DFT results

Rh1 Ta3 Ti2 in No. 12 by DFT-r2SCAN -> ΔH_f -0.25 eV per atom
C10H8Hg2N6S4 in No. 15 by r²SCAN+rVV10 -> ΔH_f 0.10 eV per atom